| crystal | space group | system | method | Ru isomer shift relative to Ru metal [mm/s] | Mössbauer quadrupole coupling of ruthenium [mm/s] | EFG tensor eigenvalue Vzz for Ru [×10²¹ V/m²] | Ru quadrupolar asymmetry parameter ηQ |
|---|---|---|---|---|---|---|---|
| La₂RuAgIn | P2₁/m, #11 | 99Ru nuclear gamma resonance (NGR) spectrum | r2SCAN | 0.00 | -1.25 | -16.1 | 0.15 |